DFT results

Within rev-vdW-DF2, CHC on Rh(111) is found to have a d_min(C–Rh), adsorbate C to surface Rh of 1.94 Å, an intramolecular C–C bond length of the adsorbed species of 1.40 Å and a length of the C–H bond in the adsorbed state of 1.09 Å.